When the C_Si-Va_Si complex in diamond cubic Si (Fd-3m) (charge +1, spin 1/2, about C3v symmetry, nucleus: Si with 4 Si at 2.35 to 2.36 Å, 6.16 Å from the atom with the most spin, mean of 3 alike) is calculated with PBEsol on HSE06 geometries (remark: sensitive to the k-mesh; the isotropic part lacks core polarization), the isotropic ²⁹Si hyperfine coupling a is -1.95 MHz and the axial ²⁹Si hyperfine coupling b (A∥ = a + 2b) is -1.47 MHz.

When Va_N in beta-Si3N4 (P63/m) (charge -2, spin 1/2, on the N site with 3 Si at a mean 1.74 Å, about Cs symmetry, nucleus: Si with 4 N at 1.70 to 1.75 Å, 3.23 Å from the atom with the most spin) is calculated with DD-PBE0 on HSE06 geometries (remark: the isotropic part lacks core polarization), the isotropic ²⁹Si hyperfine coupling a is -68.8 MHz and the axial ²⁹Si hyperfine coupling b (A∥ = a + 2b) is -3.06 MHz.

We ran PBEsol on HSE06 geometries on Mg_Si in 4H-SiC (4H polytype, charge +1, spin 3/2, on the quasi-cubic site of Si, about C3v symmetry, nucleus: Si with 4 C at 1.86 to 1.90 Å, 1.86 Å from the atom with the most spin, mean of 6 alike) (remark: the isotropic part lacks core polarization) and found that its isotropic ²⁹Si hyperfine coupling a is 4.93 MHz and its axial ²⁹Si hyperfine coupling b (A∥ = a + 2b) is -0.29 MHz.